Computed values

Calculations on Bi2Hg in P-3m1, trigonal with r2SCAN+rVV10 yield a resistivity times mean free path of 23.8 10⁻¹⁶ Ω m², a resistivity times mean free path, along the best axis of 20.5 10⁻¹⁶ Ω m², a resistivity times mean free path, along the worst axis of 25.8 10⁻¹⁶ Ω m² and a spin polarisation of the current, negative for the minority spin of 0.00 %. Calculations on α-AlB4Lu with r2SCAN yield a resistivity times mean free path of 23.2 10⁻¹⁶ Ω m², a resistivity times mean free path, along the best axis of 14.3 10⁻¹⁶ Ω m², a resistivity times mean free path, along the worst axis of 34.4 10⁻¹⁶ Ω m² and a spin polarisation of the current, negative for the minority spin of 0.00 %. Calculations on CoSe4Zr2 in C2/m, monoclinic with r2SCAN yield a resistivity times mean free path of 29.1 10⁻¹⁶ Ω m², a resistivity times mean free path, along the best axis of 20.5 10⁻¹⁶ Ω m², a resistivity times mean free path, along the worst axis of 104.1 10⁻¹⁶ Ω m² and a spin polarisation of the current, negative for the minority spin of 0.00 %. Calculations on Ni4P3Sc in P4/mmm, tetragonal with r2SCAN yield a resistivity times mean free path of 9.7 10⁻¹⁶ Ω m², a resistivity times mean free path, along the best axis of 9.1 10⁻¹⁶ Ω m², a resistivity times mean free path, along the worst axis of 11.0 10⁻¹⁶ Ω m² and a spin polarisation of the current, negative for the minority spin of 0.00 %. Calculations on Ir2KO6 in P-31m, trigonal with r2SCAN yield a resistivity times mean free path of 114.5 10⁻¹⁶ Ω m², a resistivity times mean free path, along the best axis of 76.4 10⁻¹⁶ Ω m² and a spin polarisation of the current, negative for the minority spin of 0.00 %. Calculations on Ca2Ga4La in Immm, orthorhombic with r2SCAN yield a resistivity times mean free path of 25.3 10⁻¹⁶ Ω m², a resistivity times mean free path, along the best axis of 17.2 10⁻¹⁶ Ω m², a resistivity times mean free path, along the worst axis of 69.5 10⁻¹⁶ Ω m² and a spin polarisation of the current, negative for the minority spin of 0.00 %. With r2SCAN, we obtain for SZr3 in P42/n, tetragonal a resistivity times mean free path of 37.5 10⁻¹⁶ Ω m², a resistivity times mean free path, along the best axis of 34.8 10⁻¹⁶ Ω m², a resistivity times mean free path, along the worst axis of 39.0 10⁻¹⁶ Ω m² and a spin polarisation of the current, negative for the minority spin of 0.00 %. Calculations on Co2Ga4Mn in R-3m, rhombohedral with r2SCAN yield a resistivity times mean free path of 15.2 10⁻¹⁶ Ω m², a resistivity times mean free path, along the best axis of 10.5 10⁻¹⁶ Ω m², a resistivity times mean free path, along the worst axis of 142.0 10⁻¹⁶ Ω m² and a spin polarisation of the current, negative for the minority spin of 0.00 %.